DFT results

Calculations on AuSb (Fm-3m) with the relaxation of a second structure type (r²SCAN) yield a change in DFT band gap on going to the zinc-blende structure of 0.00 eV and a relative change in volume on going to the zincblende phase of 25.4 %.